DFT results

Task: estimate the B2GP-PLYP-D3(BJ)//ωB97X-D3(BJ) result for dissociative electron attachment to gas-phase SnH(vinyl) yielding SnH⁻ and neutral C2H3 (remark: not checked against measurements).
Answer: reaction threshold energy from thermochemistry at 0 K 1.69 eV

Q: What does r2SCAN-D4//ωB97X-D3(BJ) give for F⁻ production by DEA to gas-phase BF2(OH) with BF(OH) as the neutral fragment (remark: not checked against measurements)?
A: The reaction threshold energy from thermochemistry at 0 K is 3.79 eV.

Task: estimate the CCSD(T)//ωB97X-D3(BJ) result for the gas-phase dissociative electron attachment e⁻ + 1,4-C6H4F2 → C6H4F⁻ (SMILES Fc1cc[c]cc1) + F (parent molecule: 1,4-difluorobenzene) (remark: not checked against measurements).
Answer: reaction threshold energy from thermochemistry at 0 K 4.05 eV

Task: estimate the B2GP-PLYP-D3(BJ)//ωB97X-D3(BJ) result for the reaction CoF3(g) + e⁻ → CoF2⁻(g) + F(g) (remark: not checked against measurements; spin-contaminated).
Answer: reaction threshold energy from thermochemistry at 0 K 1.10 eV

Q: What does CCSD(T)//ωB97X-D3(BJ) give for the gas-phase dissociative ionization e⁻ + CrO2Me2 → CrO2Me⁺ (rearranged) + CH3 + 2 e⁻ (remark: not checked against measurements; some of this molecule's thresholds have a large triples correction; spin-contaminated)?
A: The reaction threshold energy from thermochemistry at 0 K is 10.70 eV.

Q: What does ωB97M-V//ωB97X-D3(BJ) give for the gas-phase dissociative ionization e⁻ + ZnEt(NMe2) → ZnEt + NMe2⁺ + 2 e⁻ (remark: not checked against measurements; unsure, as CCSD(T) disagrees; a ground state's spin is unsure; the ion is taken intact, though it has a lower isomer)?
A: The reaction threshold energy from thermochemistry at 0 K is 11.72 eV.

Q: What does ωB97M-V//ωB97X-D3(BJ) give for the gas-phase ion-pair formation e⁻ + CHF2CN → CF2CN⁺ + H⁻ + e⁻ (parent molecule: difluoroacetonitrile) (remark: not checked against measurements)?
A: The reaction threshold energy from thermochemistry at 0 K is 12.74 eV.

Task: estimate the CCSD(T)//ωB97X-D3(BJ) result for the gas-phase ion-pair formation e⁻ + Sr(allyl)2 → Sr(allyl)⁺ + allyl⁻ + e⁻ (remark: not checked against measurements).
Answer: reaction threshold energy from thermochemistry at 0 K 6.93 eV